DFT results

r2SCAN predicts that wurtzite Al0.67Sc0.33N with Ca on 2.08% of the cation sites and Hf on 2.08% of the cation sites (stress-free, one quasi-random Al30Sc16HfCaN48 cell, single domain) (remark: the same calculation in r2SCAN+rVV10 missed its lab check) has a piezoelectric constant d33 of 22.8 pm/V, a piezoelectric constant d31 of -8.2 pm/V, a piezoelectric constant d15 of -2.3 pm/V and a piezoelectric constant d33,f of a clamped film (along c) of 12.22 pm/V.
LDA predicts that rutile-type TiO2 with 1 Ge substituted for Ti per 8 formula units (coherently strained (001) film, biaxial ε_∥ = 0%, C2/m symmetry) (remark: not checked against measurements) has a strain energy relative to the stress-free cell of 0.0 meV per formula unit and a mean in-plane stress (positive if tensile) of 0.0 GPa.
HSE06 predicts that a P-on-O substitution (P_O) in alpha-quartz SiO2 (spin-polarized, total moment 1 μB at charge state +4 and 0 μB at charge state +3, not the lowest-energy structure but a metastable one at charge state +4) (remark: it has rearranged away from the named sites; one charge is never the lowest (negative U); an unsure charge correction) has a mass-weighted displacement ΔQ between the charge states (+4/+3) of 13.45 amu^½ Å and a largest displacement of an atom between the charge states (+4/+3) of 1.17 Å.
HSE06 gives interstitial O2 in an amorphous In–Ga–Zn oxide with atomic ratio In:Ga:Zn = 5:1:6 (at the edge of a void, where it stays an S = 1 O2 molecule at net charge 0, neither O attached to a metal, electron chemical potential at the CBM, O2 gas reservoir) (remark: a learned potential made the glass; not checked against measurements, and a related check on crystals missed; without dispersion; one site in one model) a formation energy (charge 0) of 0.79 eV, a formation energy (charge -1) of 0.11 eV and a formation energy (charge -2) of 0.39 eV.
scalar-relativistic r²SCAN gives an isolated pair of neutral Si and Pb atoms (lowest electronic state found, classical scattering by the repulsive part of the potential, Pb striking Si at rest, by laboratory energy) (remark: not checked against measurements) a nuclear stopping cross section (at 838 eV) of 742 eV Å², a nuclear stopping cross section (at 2513 eV) of 1380 eV Å², a nuclear stopping cross section (at 8378 eV) of 2460 eV Å² and a nuclear stopping cross section (at 25133 eV) of 3690 eV Å².
HSE06 + one-dimensional multiphonon theory gives a Zn antisite on the Ga site (Zn_Ga) in ZnGaInO4 (space group P2/m) (ordered-cation model, N↑ − N↓ equivalent to 1 μB at q = 0 and 0 μB at q = -1) (remark: other routes probably dominate; such values missed their lab check badly, and real capture can be far faster) a direct multiphonon capture cross-section at 150 K (hole capture at charge -1) of 5.4e-15 cm², a direct multiphonon capture cross-section at 450 K (hole capture at charge -1) of 1.5e-15 cm², a direct multiphonon capture coefficient at 300 K (hole capture at charge -1) of 2.1e-08 cm³/s and an activation energy of the capture cross-section near 300 K (hole capture at charge -1) of -0.03 eV.
ωB97M-V//ωB97X-D3(BJ) predicts that gaseous Ru(allyl)Cl(CO) (name: (allyl)(carbonyl)chlororuthenium) has a ground-state spin multiplicity of 1.
PBEsol gives SrTiO3 perovskite ((110) film clamped to the lattice of CaRuO3, space group Imm2, pseudocubic axes a ≤ b, single domain at 0 K and fixed strain) (remark: the same calculation in r2SCAN+rVV10 missed its lab check; functionals disagree over twofold along one direction; functionals disagree on whether it's polar; the cell is polar, so this may be a frozen ferroelectric's response; omits the quantum motion that keeps real SrTiO3 non-polar) a mean static permittivity of 308, a static permittivity normal to the film of 332, a static permittivity along a of 398, a static permittivity along b of 401 and a static permittivity along c of 125.
ωB97X-D3(BJ) predicts that gaseous Mo(iPrCp)2H (name: hydridobis(isopropylcyclopentadienyl)molybdenum) has a zero-point energy of 9.487 eV.
a collision-limit estimate on ωB97M(2)//PBE0-D3(BJ) gives the gas-phase reaction Ta(NtBu)(OEt)3 → Ta(NtBu)(OEt)2 + OEt (remark: not checked against measurements) a log10 of an upper bound on the high-pressure rate constant in s⁻¹ (200 °C) of -31.1, a log10 of an upper bound on the high-pressure rate constant in s⁻¹ (300 °C) of -21.9 and a log10 of an upper bound on the high-pressure rate constant in s⁻¹ (400 °C) of -15.5.
HSE06 + transition-state theory with a kT/h prefactor predicts that a regular Si-N bond near the interface of Si3N4 on Si(001) (0.5 Å into the Si from interface 1, total charge 0, reaction: Si-N + H2O → Si-OH + H-N) (remark: one path at one site in one model; not checked against measurements) has a log10 of the zero-point-corrected reverse rate per second (at 125 °C) of 4.1 and a log10 of the zero-point-corrected reverse rate per second (at 400 °C) of 8.0.
HISS predicts that a Ga-site vacancy (V_Ga) in hexagonal GaN (spin magnetic moments of 2 and 1 μB in charge states -1 and -2, respectively) (remark: from an extrapolated curve; such barriers missed their lab check, and real ones can be far lower) has a classical capture barrier from the configuration-coordinate curves (electron capture at charge -1) of 0.40 eV and a classical capture barrier from the configuration-coordinate curves (hole capture at charge -2) of 1.03 eV.
rev-vdW-DF2 gives the reaction TaNCl2* → TaCl2* + N* on N-terminated ε-TaN(10-11) (remark: this method missed its lab check; the saddle has no imaginary mode on a rigid slab) an activation barrier from the adsorbed reactant of 1.59 eV.
HSE06 band edges on the r²SCAN+rVV10 line-up gives a wurtzite-type GaN(0001) capacitor with Zr-terminated ZrN(111) electrodes at zero bias (single-domain slab with 8 cation planes, ZrN in the NaCl structure strained to fit it, atomically abrupt interfaces) (remark: this method missed its lab check; carriers spilled into the film in r2SCAN+rVV10, so barriers and fields reflect a pinned band edge, not the interface; in GaN, electron barriers came out too high and hole barriers too low) an electron barrier (interface that the polarization points away from) of -0.63 eV, an electron barrier (interface that the polarization points toward) of 1.22 eV, a hole barrier (interface that the polarization points away from) of 3.84 eV and a hole barrier (interface that the polarization points toward) of 1.99 eV.
optB88-vdW//rev-vdW-DF2 predicts that MoONCl3(ad) → MoOCl3(ad) + N(ad) on β-Mo2N(001) (Mo/N-terminated) (remark: the same calculation in rev-vdW-DF2 missed its lab check; the saddle has no imaginary mode on a rigid slab; the program warned about an electronic state) has an activation barrier from the adsorbed reactant of 1.55 eV.
r2SCAN predicts that Al substituting for Ru at the coincidence interface of RuAl(110) with Ti-terminated TiN(111) (substituting on the most compressed Ru site, one antisite atom per 1.64 nm², matched at 13:21 surface cells, rotated by 11.3°, TiN strained by 1.7% and -1.2%) (remark: not checked against measurements; an idealized interface, with no sites tried inside the TiN) has a segregation energy from a substitutional site in bulk RuAl (negative if bound) of 0.27 eV.
r2SCAN gives a vacancy of C next to a vacancy of C in 4H-SiC (space group P63mc) (on the hexagonal site of C and the quasi-cubic site of C, net spin 0 μB at charge +2 and 1 μB at charge +1) (remark: such energies were too low in their lab check) a vertical emission energy if radiative (electron capture at charge +2) of 1.22 eV, a vertical photoionization energy (electron release from charge +1) of 2.24 eV, a vertical emission energy if radiative (hole capture at charge +1) of 0.37 eV and a vertical photoionization energy (hole release from charge +2) of 1.38 eV.
r²SCAN+rVV10 predicts that an unsupported (-111) nanosheet comprising 5 cationic layers of m-HfO2 (P21/c) (NH-for-O exchange at a coverage of 4 per 44 Å² on each surface) (remark: not checked against measurements) has a mean bond length of O bound to 3 cations (at the surface) of 2.11 Å, a mean Bader charge of O bound to 3 cations (at the surface) of -1.32 e, a mean bond length of O bound to 4 cations (at the surface) of 2.19 Å and a mean Bader charge of O bound to 4 cations (at the surface) of -1.36 e.
r²SCAN-D4//ωB97X-D3(BJ) gives the SnCl3 + H channel of gas-phase SnHCl3 dissociation (remark: not checked against measurements) a bond dissociation energy at 0 K of 2.78 eV.
HSE06 on r²SCAN geometries gives an In atom (with a share of the trapped electrons; neighbours O at 2.14, 2.14 and 2.29 Å; nearest metal Zn at 2.63 Å; 3.89 Å from the defect) at interstitial H (charge -1; as a hydroxyl; nearest metals Zn at 2.3 Å, Zn at 2.4 Å, In at 2.5 Å, Zn at 2.8 Å and Zn at 3.1 Å) in amorphous In-Ga-Zn oxide (In:Ga:Zn = 1:1:2) (remark: such values missed their lab check, which had only other elements; a learned potential made the glass; metals trap two of the electrons, and in HSE06 such forms are almost never as stable as charge +1) a quadrupole coupling C_Q of ¹¹⁵In of -301 MHz and a field-gradient asymmetry η of 0.77.
B2GP-PLYP-D3(BJ)//ωB97X-D3(BJ) predicts that the gas-phase dissociative ionization e⁻ + SiH3(NHMe) → SiH3⁺ + NHMe + 2 e⁻ (remark: not checked against measurements) has a thermochemical threshold energy at 0 K of 12.06 eV.
TASK on r²SCAN geometries gives F-43m 3C-SiC with 0.926% Bi occupancy of the C site (4.5×10²⁰ cm⁻³) (non-SOC calculation, ordered array of neutral impurities, host at its undoped r2SCAN lattice constants) (remark: not checked against measurements; the valence band edge is ill-defined) a calculated mean energy of the Bi p level in the gap (above the valence band edge) of 0.17 eV, a calculated bottom of the Bi p level in the gap (above the valence band edge) of 0.13 eV, a calculated top of the Bi p level in the gap (above the valence band edge) of 0.24 eV, a filling of the Bi p level in the gap of 100 % and a share on Bi of the Bi p level in the gap of 27 %.
ωB97M-V without VV10//ωB97X-D3(BJ) predicts that gaseous CHFI2 (name: fluorodiiodomethane) (remark: not checked against measurements) has a mean static electronic polarizability of 12.4 Å³.
HISS predicts that an O vacancy with added F near the interface of HfO2 on Si(001) (0.3 Å into the amorphous HfO2 from interface 1, the upper (001) face of Si against HfO2) (remark: one site in one model; a metastable level in HSE06; the same calculation in HSE06 missed its lab check) has a transition level above valence band of Si (0/-1) of 1.04 eV.
PBE0-D3(BJ)//ωB97X-D3(BJ) gives the gas-phase dissociative electron attachment e⁻ + HNEt2 → NEt2⁻ + H (parent molecule: diethylamine) (remark: not checked against measurements) a thermochemical threshold energy at 0 K of 3.20 eV.
ωB97X-D3(BJ) predicts that gaseous MgF2⁻ (doublet, anion of: magnesium difluoride) has a zero-point energy of 0.084 eV.
PBE0-D3(BJ)//ωB97X-D3(BJ) gives the gas-phase dissociative electron attachment e⁻ + Ru(allyl)Br(CO)3 → RuBr(CO)3 + allyl⁻ (remark: not checked against measurements) a thermochemical threshold energy at 0 K of 2.07 eV.
transition-state theory on ωB97M(2)//PBE0-D3(BJ) gives the gas-phase reaction AlMe3 + NH3 → AlMe2(NH2) + CH4 (remark: not checked against measurements; the barrier from the reactants' complex may be much higher) a log10 of the rate per molecule in s⁻¹ under 100 Pa of the co-reactant (200 °C) of -0.3, a log10 of the rate per molecule in s⁻¹ under 100 Pa of the co-reactant (300 °C) of 0.2 and a log10 of the rate per molecule in s⁻¹ under 100 Pa of the co-reactant (400 °C) of 0.6.
scalar-relativistic CCSD(T) predicts that an isolated pair of neutral Ti and Br atoms (lowest electronic state found, head-on collision, by centre-of-mass energy) (remark: not checked against measurements) has a distance of closest approach (at 1000 eV) of 0.546 Å.
CCSD(T)//ωB97X-D3(BJ) gives dissociative electron attachment to gas-phase PtCl2(CO) yielding PtCl(CO)⁻ + Cl (remark: not checked against measurements) a thermochemical threshold energy at 0 K of -1.20 eV.
r2SCAN predicts that Pt (space group Fm-3m) (pure shear stress on the (110) plane in the [001] direction) (remark: this method missed its lab check; a lower, probably false magnetic state was set aside; sensitive to the electronic smearing; in r2SCAN an instability sets in before the peak) has an ideal shear strength (first peak of the true stress) of 5.06 GPa and a ratio of the ideal strength to the shear modulus of 0.098.
RPBE//rev-vdW-DF2 predicts that CNH2 adsorbed on the Al/Ni-terminated NiAl(110) surface (remark: the same calculation in rev-vdW-DF2 missed its lab check) has a formation energy (against CH4(g), NH3(g) and H2(g)) of 2.50 eV.